{"formula": "BaSrZn4", "sg": "Immm", "xc": "DFT-r2SCAN", "Sr quadrupolar coupling magnitude [MHz]": 21.1, "highest zero-field quadrupole resonance frequency of the Sr nuclei [MHz]": 3.31, "principal EFG component Vzz at the Zn site [×10²¹ V/m²]": 7.17, "asymmetry parameter of the electric field gradient at Zn": 0.05, "Zn quadrupolar coupling magnitude [MHz]": 21.1, "highest zero-field quadrupole resonance frequency of the Zn nuclei [MHz]": 6.34}